Computed values

Formula  Space group  Case  Functional  Remark  Result
elementary step SiCl₂I₂* → SiClI₂* + Cl* at the Co/Si-terminated (110) surface of CoSi₂  -  -  optB88-vdW//rev-vdW-DF2  not checked against measurements  ΔE_rxn (species adsorbed separately) -1.04 eV
gaseous FeCl3  -  name: iron trichloride  binary-encounter-Bethe (BEB) theory on G0W0 levels//ωB97X-D3(BJ)  not checked against measurements  total electron impact ionisation cross-section at 12 eV 0.0482 Å²; total electron impact ionisation cross-section at 15 eV 1.61 Å²; total electron impact ionisation cross-section at 20 eV 4.72 Å²; total electron impact ionisation cross-section at 30 eV 8.85 Å²; total electron impact ionisation cross-section at 50 eV 12.3 Å²; total electron impact ionisation cross-section at 70 eV 13.0 Å²
α-germanium  -  N–vacancy pair, at the measured lattice, charge -2, spin 1/2, about Cs symmetry, nucleus: Ge with 4 Ge at 2.46 to 2.50 Å, 4.44 Å from the atom with the most spin, mean of 2 alike  HSE06  probably depends on the cell's size; sensitive to the k-mesh  atomic spin population (Voronoi partitioning) 0.014 electrons; PAW-sphere s spin population of the atom 0.002 electrons; PAW-sphere p spin population of the atom 0.007 electrons
rutile TiO2  P42/mnm  Tc on Ti's site, charge -2, spin 3/2, about Cs symmetry, nucleus: Ti with 6 O at 1.87 to 2.02 Å, 3.56 Å from the atom with the most spin  PBEsol on HSE06 geometries  not checked against measurements; this charge is never the stable one  ⁴⁷Ti QCC 24.3 MHz
a free-standing (101) film of 6 cation layers cut from tetragonal (P42/nmc) ZrO2  -  indexed on a 3.6 × 3.6 × 5.2 Å cell, with 2 H2O taken up on each face, doped with 1 Ti for Zr per 45 Å² cell, dopants in the middle layers  one-shot HSE06 on r2SCAN+rVV10 orbitals and geometries  not checked against measurements; sensitive to the arrangement of H; the k-mesh can miss a band edge  ionization energy averaged over both surfaces 7.64 eV; average electron affinity (EA) of the top and bottom surfaces 2.15 eV; theoretical E_gap (counting any surface states) 5.49 eV
monoclinic hafnia  P2₁/c  complex formed by substitutional In on the Hf site and substitutional Ti on the Hf site, ground-state configuration in each charge state  HSE06  the pair may not be bound; the supercell may bias an open shell's anisotropy; not checked against measurements  defect level E(-1/-2) − E_v, hydrostatic strain with ΔV/V₀ = -1.5% 4.134 eV; defect level E(-1/-2) − E_v, hydrostatic strain with ΔV/V₀ = +1.5% 3.986 eV; Fermi level above E_V at which the stable charge state changes between -1 and -2, with -2% biaxial strain in the (001) plane 4.310 eV; Fermi level above E_V at which the stable charge state changes between -1 and -2, with +2% biaxial strain in the (001) plane 3.864 eV; CTL (-1/-2) referenced to the valence band edge at -1% strain, uniaxial loading along [100] 4.105 eV; CTL (-1/-2) referenced to the valence band edge at +1% strain, uniaxial loading along [100] 3.994 eV
amorphous In-Zn mixed oxide with a molar In-to-Zn ratio of 2:1  -  O atom (bonded to 3 In and 1 Zn; 3.34 Å from the defect) at an O vacancy holding one H (charge -1; as H on metal; the missing O was bonded to 3 In; nearest metals In at 1.8 Å, In at 2.0 Å, In at 3.0 Å, In at 3.5 Å and Zn at 3.5 Å)  LAK on r2SCAN geometries  such values missed their lab check; a learned potential made the glass; it may ionize in a larger cell; metals trap two of the electrons, and in HSE06 such forms are almost never as stable as charge +1; includes a lasting rearrangement of the glass  ¹⁷O quadrupolar coupling constant C_Q -2.15 MHz
amorphous In-Ga oxide (In:Ga = 1:1)  -  Ga atom (bonded to 5 O; 3.22 Å from the defect) at interstitial H (charge +1; as a hydroxyl; nearest metals Ga at 2.5 Å, In at 2.6 Å, Ga at 2.6 Å, Ga at 2.7 Å and In at 2.8 Å)  LAK on r2SCAN geometries  such values missed their lab check; a learned potential made the glass; includes a lasting rearrangement of the glass  quadrupole interaction constant C_Q of the ⁷¹Ga nucleus -17.9 MHz
a shorted capacitor of polar (Pca21) Hf0.5Zr0.5O2 (111) between Pt(111) electrodes  -  6 cation planes thick, ordered alloy, fcc Pt strained to fit the film, abrupt single-domain model, polarization counted from cubic fluorite, with 1/2 O added and 1/2 H added for each outermost cation at its top interface, polarized away from the top interface  r2SCAN+rVV10  not checked against measurements; an electrode reconstructed  normal component of the electric field within the film (negative if directed against the polarisation) -3.8 MV/cm
Si-Ge bond breaking by HF₂⁻(aq) in SiGe modeled as a Si(OH)F₂-GeH₃ cluster  -  1 M etchant, 3 more waters treated explicitly, associative channel  ωB97M-V/C-PCM//B3LYP-D4  this method missed its lab check  Gibbs free energy of INT4 relative to the separated reactants (bond broken, new group on the centre) at 25 °C 0.9 kJ/mol; Gibbs free energy of the product complex relative to the separated reactants at 25 °C -119.9 kJ/mol
a-SiOₓ (x = 1.75, Si₄₀O₇₀ model)  -  reaction Si-O + H2 → Si-H + H-O of one molecule with one Si-O bond, one reaction site chosen for its low-lying saddle point, scissile bond 1.65 Å, target Si with a first shell of 3 O and 1 Si, leaving O shared by 2 Si at an angle of 135°  rev-vdW-DF2 on r2SCAN+rVV10 geometries  not checked against measurements; the glass is a bond-switching model  E(pre-reaction complex) − E(empty glass) − E(free molecule) -0.11 eV
gas-phase dissociative ionization e⁻ + PdCp(OH) → PdCp + OH⁺ + 2 e⁻  -  -  CCSD(T)//ωB97X-D3(BJ)  not checked against measurements; a ground state's spin is unsure; a structure keeps a stray imaginary mode  thermochemical onset at 0 K 15.71 eV
pseudomorphic Al0.25Ga0.75N on GaN(0001)  -  N atom (bonded to 4 Ga at 1.92 to 1.97 Å; 3.2 Å from the defect's centre; 4.2 Å into the GaN from the interface at the Ga face (0001) of GaN) at an N vacancy (charge -1; 4.2 Å into the GaN from the interface at the Ga face (0001) of GaN) in a stack  r2SCAN ΔSCF on HSE06 geometries  atoms' shifts narrowly missed their lab check; one small model of the interface; the alloy is an ordered stand-in  N 1s binding energy shift referenced to the average in the interior of defect-free GaN -0.58 eV
β-Ga₂O₃:Ta (C2/m) with [Ta] = 1.6×10²¹ cm⁻³ (4.17% of the Ga sites)  -  r2SCAN cell dimensions of the dopant-free crystal, periodic neutral dopants on 6-coordinate sites with O ligands, local point group m, spin-orbit effects excluded  TASK on r2SCAN geometries  not checked against measurements; dopant states pin the Fermi level, so the carrier count is an estimate  M_tot per dopant 1.2 Bohr magnetons; local spin moment m_Ta 0.92 Bohr magnetons; mag. moment on the atoms bonded to Ta -0.08 Bohr magnetons
ordered Hf₀.₅Zr₀.₅O₂  Pc  complex formed by substitutional La on the Zr site and substitutional W on the Hf site, polar orthorhombic phase, Hf and Zr in alternate (001) planes, charge 0, spin 1/2, about C1 symmetry, nucleus: Zr with 7 O at 2.03 to 2.26 Å, 3.48 Å from the atom with the most spin  DD-PBE0 on HSE06 geometries  not checked against measurements  C_Q(⁹¹Zr) 15.9 MHz
excess helium atom in a-W₂N  -  in one cell, at the highest saddle of the easiest endless path, with nearby atoms W 1.74, N 1.86, N 1.98 Å away  r²SCAN  a learned potential made the glass; no mode is imaginary here, as the unstable one also moves the host  ω_min of the three He vibrational modes in the frozen-host approximation 121 cm⁻¹; median of the three helium vibration frequencies in the frozen-host approximation 803 cm⁻¹; vibrational frequency ν_max of He (highest of 3 modes, fixed host) 1187 cm⁻¹
Ca/Ti co-substituted AlN in the layered hexagonal phase, kept flat, with cation-site fractions of 8.33% and 8.33%, respectively  -  Al₄₀Ca₄Ti₄N₄₈ SQS supercell, one configuration, coherent with wurtzite (0001) at +3% biaxial strain  r2SCAN+rVV10  not checked against measurements  energy above the wurtzite film 173.2 meV per formula unit
amorphous In-Ga-Zn-O (In:Ga:Zn = 3:2:1)  -  In atom (neighbours O at 2.10, 2.13, 2.14 and 2.34 Å; H at 1.77 Å; nearest metal Zn at 2.93 Å; 1.77 Å from the defect) at an O vacancy holding one H (charge -1; as H on metal; the missing O was bonded to 2 In, 1 Ga and 1 Zn; nearest metals Ga at 1.6 Å, In at 2.1 Å, In at 2.2 Å, Zn at 2.9 Å and Zn at 3.0 Å)  HSE06 on r2SCAN geometries  such values missed their lab check, which had only other elements; a learned potential made the glass; it may ionize in a larger cell; metals trap two of the electrons, and in HSE06 such forms are almost never as stable as charge +1; the sign means little, as η is near 1  quadrupole coupling constant C_Q of ¹¹⁵In -394 MHz; η (EFG) 0.99
monoclinic Hf₀.₅Zr₀.₅O₂ (P21/c) alloyed with Y and Mo at 12.5% and 6.25% of the metal sites, respectively  -  zero external stress, random alloy modelled by one Hf₁₃Zr₁₃Y₄Mo₂O₆₄ SQS  r2SCAN+rVV10  -  Bader charge of Y (average) 2.24 e; Bader charge of Hf (average) 2.72 e; Bader charge of Zr (average) 2.68 e; Bader charge of Mo (average) 2.85 e; Bader charge of O (average) -1.32 e
(2×1)-reconstructed Si₀.₅Ge₀.₅(100) with each dimer atom capped by a single H  -  C atom (in C4H12NSi; bonded to 3 H and C; one of 2 alike) of the adsorbed product of the step Si-H* + SiH2(NEt2)2 → Si-SiH2(NEt2)* + HNEt2, surface concentration Γ = 0.82 nm⁻²  r2SCAN ΔSCF on r2SCAN+rVV10 geometries  not checked against measurements; one random arrangement of the alloy; the product may have lower forms  ΔE_B(C 1s) versus C bonded to 3 H and C in H2Si(NEt2)2 vapour -0.78 eV; initial-state part of the C 1s shift (relative to C bonded to 3 H and C in gaseous SiH2(NEt2)2) 0.35 eV; final-state (screening) part of the C 1s shift (relative to C bonded to 3 H and C in gaseous SiH2(NEt2)2) -1.13 eV
wz-AlN with a cation-site Fe concentration of 25%  -  zero external stress, random alloy modelled by one Al₃₆Fe₁₂N₄₈ SQS  HSE06  not checked against measurements; an electronic state is unsure  lattice parameter a 3.143 angstrom; cell length c 5.018 angstrom
orthorhombic Pmc2₁ MgZnO₂ with Mo at 2.6×10²¹ cm⁻³ on 12.5% of Zn sites  -  ordered alloy, periodic neutral dopants, undoped r2SCAN lattice, site symmetry m, no SOC  r²SCAN  not checked against measurements; the host is distorted throughout the cell; another form is close in energy, and other methods may prefer it; the valence band edge is ill-defined  average energy of the next-to-lowest majority-spin Mo d band within the conduction band, from the valence band edge 5.58 eV; second-lowest majority-spin Mo d conduction-band level bottom above the VBM 4.36 eV; top of the next-to-lowest majority-spin-channel Mo d band inside the conduction band, referenced to the VBM 7.60 eV; filling of the second-lowest majority-spin Mo d level in the conduction band 0.0 %; on-site Mo contribution to the second-lowest majority-channel Mo d state in the conduction band 39 %
wurtzite AlN  P63mc  Li on Al's site next to Mg on Al's site, in its lowest form at each charge  HSE06  the pair may not be bound; not checked against measurements  defect level E(-1/-2) − E_v, hydrostatic strain with ΔV/V₀ = -1.5% 1.580 eV; defect level E(-1/-2) − E_v, hydrostatic strain with ΔV/V₀ = +1.5% 1.594 eV; Fermi level above E_V at which the stable charge state changes between -1 and -2, with -2% biaxial strain in the (001) plane 1.832 eV; Fermi level above E_V at which the stable charge state changes between -1 and -2, with +2% biaxial strain in the (001) plane 1.357 eV; (-1/-2) charge transition level above the VBM at -1% strain under uniaxial stress along [100], most favorable defect orientation 1.648 eV; (-1/-2) charge transition level above the VBM at +1% strain under uniaxial stress along [100], most favorable defect orientation 1.563 eV
SiH3N(CH3)2 adsorbed on Si-terminated PtSi(011) (axes b < a < c) precovered with 3.8 CH2CHCH2 per nm²  -  lateral cell area: 1.58 nm²  rev-vdW-DF2  this method missed its lab check on clean surfaces  adsorption energy, with more negative values meaning stronger binding -0.45 eV